We ran PBEsol on chalcopyrite CuGaS2 (space group I-42d) and found that its Tm is 1324 K. As measured, it has a melting point of 1550 K.

When Pb4Sn3Te7 (space group C2/m) (+3% uniaxial strain along [100]) is calculated with MACE-MPA-0 (machine-learned potential), the strain energy is 6.426 meV atom⁻¹ and the σ (uniaxial, tension positive) is 1.958 GPa.

When ZnSnPbCl6 (space group P312) (lattice parameters set to CdSnPbCl6 values) is calculated with PBEsol (remark: without LO-TO splitting), the top zone-centre optical mode is 229 1/cm.

When Bi2RuAlO6 (space group P4/mmm) is calculated with SevenNet-l3i5 (machine-learned potential), the average volume per atom is 11.7 Å3/atom.

We ran PBE+D3(BJ) on WTaS3Se (space group P3m1) (on the lattice of WReS3Se) and found that its electronic DOS in a window of about ±0.2 eV centered on the Fermi energy is 0.405 states/eV per atom.

We ran PBEsol on Zr2CSn MAX phase (-0.75% (0001) biaxial strain) and found that its average volume per atom is 17.5 Å3/atom.

We ran PBE on BiMnO3 (space group R3) (remark: not the ground state) and found that its theoretical density is 8.246 g/cm³, its mean NN distance is 2.034 Å, its a-axis lattice constant is 5.603 Å, its cell length c is 13.86 Å and its average distance from the Mn site to its 6 nearest neighbors is 2.043 Å. As measured, BiMnO3 (perovskite) has a density of 8.43 g/cm³ (from unit-cell volume).

We ran revTPSS on TiNbC2 (space group P4/mmm) and found that its average volume per atom is 10.7 Å3/atom.

When AsNbSe2Te2 (space group P-6m2) is calculated with PET-OMAD-S (machine-learned potential) (remark: doubtful: it includes the strain energy of another functional's geometry), the E_form is -0.35 eV per atom.

We ran revPBE on Ru2Ni (space group Fm-3m) (lattice parameters set to Fe2Ni values) and found that its theoretical electronic band gap is 0.00 eV.

When W2MoS3Se3 (space group Cm) (-0.8% (001) biaxial strain) is calculated with PET-OMat-S+D3(BJ) (machine-learned potential), the strain energy is 1.095 meV atom⁻¹ and the mean in-plane stress (negative in compression) is -1.174 GPa.

We ran PBE on rhombohedral Al4C3 (uniaxially strained by +2% along [0001]) and found that its mean ε_trans is -0.233 %.

We ran WC on NiCo2Si2 (space group P3m1) (lattice parameters set to NiCo2Ge2 values) and found that its electronic DOS in a window of about ±0.2 eV centered on the Fermi energy is 0.814 states/eV per atom.

When Sc3YIn2Ga3P9 (space group P31m) is calculated with MACE-MPA-0 (machine-learned potential), the E_form is -0.58 eV per atom.

When an ultrathin sheet of VNbSe4 is calculated with PBEsol (remark: doubtful), the WF is 5.52 eV.

When MgTiO3 (space group P4mm) is calculated with B3LYP, the theoretical minimum direct band gap is 5.218 eV. When MgTiO3 (R-3) is measured, the band gap is 3.7 eV (298 K).